Relaxed structures from a DFT study of these cases:
- (cyclopentadienyl)tris(dimethylamido)hafnium adsorbed on TiN(111), with a full layer of NH in the places of the next N
- the reaction N-H* + HfCp(NMe2)3 → N-Hf(C5H5)(NMe2)2* + HNMe2 (HfCp(NMe2)3 = (cyclopentadienyl)tris(dimethylamido)hafnium) on TiN(111), with a full layer of NH in the places of the next N
- the reaction N-H* + HfCp(NMe2)3 → N-Hf(NMe2)3* + CpH (HfCp(NMe2)3 = (cyclopentadienyl)tris(dimethylamido)hafnium) on TiN(111), with a full layer of NH in the places of the next N

They can include metastable forms and reference structures, such as a clean host or a free molecule. Learned potentials proposed many of the starting structures, and made any amorphous part.

A slab (C9H28HfN50O12Ti48), relaxed in r2SCAN+rVV10 with the first 48 atoms held:
148
Lattice="10.3475 0 0 -5.1737 8.9612 0 0 0 32.5" pbc="T T F"
O 1.725 0 6
O 6.898 0 6
O -0.862 1.494 6
O 4.312 1.494 6
O 1.725 2.987 6
O 6.898 2.987 6
O -0.862 4.481 6
O 4.312 4.481 6
O -3.449 5.974 6
O 1.725 5.974 6
O -0.862 7.468 6
O 4.312 7.468 6
Ti 3.449 0 6.95
Ti 8.623 0 6.95
Ti 0.862 1.494 6.95
Ti 6.036 1.494 6.95
Ti -1.725 2.987 6.95
Ti 3.449 2.987 6.95
Ti 0.862 4.481 6.95
Ti 6.036 4.481 6.95
Ti -1.725 5.974 6.95
Ti 3.449 5.974 6.95
Ti -4.312 7.468 6.95
Ti 0.862 7.468 6.95
N 0 0 8.17
N 5.174 0 8.17
N 2.587 1.494 8.17
N 7.761 1.494 8.17
N 0 2.987 8.17
N 5.174 2.987 8.17
N -2.587 4.481 8.17
N 2.587 4.481 8.17
N 0 5.974 8.17
N 5.174 5.974 8.17
N -2.587 7.468 8.17
N 2.587 7.468 8.17
Ti 1.725 0 9.389
Ti 6.898 0 9.389
Ti -0.862 1.494 9.389
Ti 4.312 1.494 9.389
Ti 1.725 2.987 9.389
Ti 6.898 2.987 9.389
Ti -0.862 4.481 9.389
Ti 4.312 4.481 9.389
Ti -3.449 5.974 9.389
Ti 1.725 5.974 9.389
Ti -0.862 7.468 9.389
Ti 4.312 7.468 9.389
N 3.451 0.003 10.61
N 8.62 0.001 10.611
N 0.865 1.495 10.608
N 6.034 1.497 10.614
N 3.453 2.989 10.615
N 8.621 2.986 10.609
N 0.867 4.481 10.611
N 6.033 4.476 10.613
N -1.724 5.972 10.606
N 3.449 5.974 10.613
N 0.864 7.471 10.611
N 6.034 7.465 10.608
Ti 5.18 0.004 11.841
Ti 2.587 1.501 11.837
Ti 7.753 1.495 11.841
Ti 0.001 2.988 11.822
Ti -2.587 4.483 11.827
Ti 2.588 4.477 11.846
Ti -0.002 5.977 11.823
Ti 5.175 5.971 11.834
Ti -2.585 7.464 11.812
Ti 2.587 7.467 11.834
Ti -5.172 8.958 11.824
Ti 5.172 2.986 11.857
N -0.86 1.491 13.036
N -0.856 4.484 13.036
N 1.725 5.978 13.048
N 6.894 5.964 13.046
N -0.86 7.46 13.037
N 4.31 7.472 13.047
N -3.455 8.955 13.03
N 6.889 0.014 13.069
N 4.318 1.505 13.069
N 1.74 2.989 13.063
N 6.887 2.986 13.06
N 4.313 4.472 13.07
Ti -1.727 2.995 14.238
Ti -1.731 8.954 14.224
Ti 8.619 0.011 14.288
Ti 0.852 1.507 14.27
Ti 0.865 4.484 14.28
Ti 6.033 4.459 14.312
Ti -1.725 5.979 14.268
Ti 3.469 5.979 14.277
Ti -4.313 7.474 14.275
Ti 0.869 7.466 14.286
Ti 6.022 1.503 14.362
Ti 3.474 2.982 14.359
N 0.004 0.009 15.349
N 2.571 1.462 15.316
N 7.784 1.506 15.342
N -0.004 2.99 15.347
N -2.573 4.478 15.329
N 5.174 5.993 15.334
N -2.588 7.473 15.341
N 2.585 4.503 15.359
N -0.003 5.975 15.357
N 2.59 7.466 15.351
N -0.024 8.943 15.358
N 5.18 2.986 15.521
H 2.535 1.243 16.299
H 7.855 1.692 16.338
H -2.486 4.482 16.335
H 5.34 5.897 16.332
H -0.202 8.825 16.349
H 10.34 0.001 16.364
H -0.094 2.984 16.358
H 2.556 4.648 16.361
H -0.022 5.969 16.372
H 2.639 7.446 16.364
H -2.591 7.475 16.356
H 6.684 0.204 17.149
H 2.048 2.851 17.212
Hf 5.249 3.121 17.599
H -2.549 6.052 17.824
H 3.339 0.619 18.041
C 2.726 2.774 18.046
C 6.985 0.52 18.144
H -2.337 4.332 18.2
N 5.996 4.988 18.171
H 5.742 7.082 18.239
H 8.044 0.242 18.27
N 6.802 1.949 18.33
H 4.241 6.167 18.265
C -2.939 5.214 18.425
C 3.412 1.608 18.474
C 5.27 6.163 18.623
H 2.728 4.84 18.843
C 3.102 3.829 18.896
H 1.242 8.902 18.894
H -2.758 5.468 19.482
C 4.173 1.948 19.619
C 7.329 2.297 19.644
H 8.428 2.271 19.648
H 5.256 6.247 19.723
C 3.995 3.319 19.872
H 7.016 3.292 19.961
H 4.801 1.272 20.179
H 6.989 1.586 20.413
H 4.472 3.889 20.655

A slab (C6H29HfN51O12Ti48), relaxed in r2SCAN+rVV10 with the first 48 atoms held:
147
Lattice="10.3475 0 0 -5.1737 8.9612 0 0 0 32.5" pbc="T T F"
O 1.725 0 6
O 6.898 0 6
O -0.862 1.494 6
O 4.311 1.494 6
O 1.725 2.987 6
O 6.898 2.987 6
O -0.862 4.481 6
O 4.311 4.481 6
O -3.449 5.974 6
O 1.725 5.974 6
O -0.862 7.468 6
O 4.312 7.468 6
Ti 3.449 0 6.95
Ti 8.623 0 6.95
Ti 0.862 1.494 6.95
Ti 6.036 1.494 6.95
Ti -1.725 2.987 6.95
Ti 3.449 2.987 6.95
Ti 0.862 4.481 6.95
Ti 6.036 4.481 6.95
Ti -1.725 5.974 6.95
Ti 3.449 5.974 6.95
Ti -4.311 7.468 6.95
Ti 0.862 7.468 6.95
N 0 0 8.17
N 5.174 0 8.17
N 2.587 1.494 8.17
N 7.761 1.494 8.17
N 0 2.987 8.17
N 5.174 2.987 8.17
N -2.587 4.481 8.17
N 2.587 4.481 8.17
N 0 5.974 8.17
N 5.174 5.974 8.17
N -2.587 7.468 8.17
N 2.587 7.468 8.17
Ti 1.725 0 9.389
Ti 6.898 0 9.389
Ti -0.862 1.494 9.389
Ti 4.311 1.494 9.389
Ti 1.725 2.987 9.389
Ti 6.898 2.987 9.389
Ti -0.862 4.481 9.389
Ti 4.311 4.481 9.389
Ti -3.449 5.974 9.389
Ti 1.725 5.974 9.389
Ti -0.862 7.468 9.389
Ti 4.312 7.468 9.389
N 8.623 0.002 10.613
N 0.865 1.497 10.609
N 6.036 1.495 10.61
N 3.448 2.984 10.611
N 8.616 2.99 10.609
N 0.861 4.478 10.61
N 6.026 4.484 10.613
N -1.723 5.975 10.608
N 3.449 5.975 10.613
N -4.309 7.469 10.612
N 0.871 7.462 10.613
N -1.717 8.958 10.61
Ti 0.004 0.006 11.826
Ti 2.593 1.479 11.825
Ti 7.752 1.504 11.848
Ti -0.015 2.982 11.82
Ti 5.171 2.982 11.829
Ti 2.584 4.473 11.835
Ti 7.744 4.489 11.816
Ti -0.002 5.973 11.827
Ti 5.168 5.994 11.842
Ti -2.572 7.466 11.847
Ti 2.605 7.472 11.846
Ti 0.017 8.951 11.822
N 9.48 1.492 13.041
N 1.72 2.974 13.036
N -0.854 4.481 13.043
N 4.305 4.48 13.049
N -3.444 5.977 13.045
N 1.728 5.972 13.048
N -3.446 8.956 13.043
N 6.898 0.006 13.051
N 4.307 1.501 13.052
N 6.894 2.995 13.054
N -0.853 7.471 13.056
N 4.303 7.453 13.082
Ti 0.868 1.507 14.225
Ti 6.049 4.472 14.234
Ti 0.848 7.471 14.241
Ti 8.617 0.023 14.252
Ti 6.048 1.491 14.307
Ti 8.623 2.985 14.286
Ti 0.905 4.487 14.334
Ti -1.731 5.981 14.298
Ti -4.29 7.474 14.252
Ti -1.727 8.957 14.299
Ti 3.432 3.028 14.359
Ti 3.413 5.91 14.362
N 7.759 1.503 15.349
N -0.005 2.977 15.337
N 2.582 4.469 15.266
N 0.001 5.977 15.35
N -2.579 7.464 15.349
N 2.575 1.479 15.355
N 5.181 2.995 15.358
N 7.752 4.49 15.35
N 5.151 6.027 15.446
N 5.164 8.934 15.432
N 0.016 8.957 15.363
N 2.643 7.476 15.472
H 0.323 0.583 16.184
H 5.492 5.477 16.237
H 7.897 1.313 16.342
H 0.021 3.052 16.348
H -2.833 7.432 16.339
H 1.987 7.526 16.258
H 5.133 0 16.377
H 2.596 1.523 16.37
H 5.202 2.979 16.374
H 7.77 4.429 16.364
H -0.056 6.001 16.364
H 1.844 5.298 17.12
Hf 4.342 7.55 17.082
H 0.082 1.644 17.844
H 8.858 2.442 17.985
N -4.147 7.302 18.049
N 8.799 0.315 18.062
H -2.657 5.785 18.088
H 1.584 0.363 18.247
H 6.006 5.202 18.166
C 2.072 5.471 18.169
H 6.859 1.136 18.34
C -0.895 1.576 18.331
N 3.264 6.271 18.312
H -2.236 8.191 18.32
C 6.68 6.007 18.481
H 2.192 4.481 18.641
C -3.297 8.334 18.599
H 1.807 8.338 18.571
C 7.504 0.323 18.722
H 1.204 5.944 18.669
H -0.722 1.724 19.409
H 6.752 5.943 19.578
C 3.602 6.361 19.727
H -3.329 8.355 19.701
H 7.595 0.484 19.808
H 4.46 7.015 19.892
H 3.838 5.37 20.144
H 2.758 6.762 20.31
